DFT results

- C₁₆H₂₈N₂O₁₀PtS₄ in P-1: HSE06 hybrid DFT computed minimum direct band gap 2.26 eV, bandgap calculated with spin–orbit coupling (SOC) 2.01 eV, computed minimum direct band gap with spin-orbit coupling 2.10 eV
- NaY(CN₂)₂ in Pbcn: r2SCAN meta-GGA computed minimum direct band gap 4.23 eV
- ordered Hg₀.₅Zn₀.₅Cl in I4/mcm: HSE06 hybrid DFT computed minimum direct band gap 1.10 eV, bandgap calculated with spin–orbit coupling (SOC) 0.85 eV, computed minimum direct band gap with spin-orbit coupling 1.05 eV
- C7H3AgN2O6 in P21/c: HSE06 hybrid DFT computed minimum direct band gap 2.35 eV, bandgap calculated with spin–orbit coupling (SOC) 2.32 eV
- Rb2Ti(PO4)2 in P-3: HSE06 hybrid DFT computed minimum direct band gap 4.55 eV, bandgap calculated with spin–orbit coupling (SOC) 4.53 eV
- CsOH in Pnma: GW (G₀W₀@r2SCAN) computed minimum direct band gap 6.66 eV, QP renormalization factor Z_VBM 0.77, renormalisation factor Z at the conduction-band minimum 0.87, bandgap calculated with spin–orbit coupling (SOC) 6.66 eV, computed minimum direct band gap with spin-orbit coupling 6.66 eV
- K₂MoCl₆ in C2/m: r2SCAN+U+rVV10 computed minimum direct band gap 1.41 eV
- Ag₂Bi₂O₂SeS in P4mm: HSE06 hybrid DFT computed minimum direct band gap 1.50 eV, bandgap calculated with spin–orbit coupling (SOC) 0.92 eV, computed minimum direct band gap with spin-orbit coupling 1.17 eV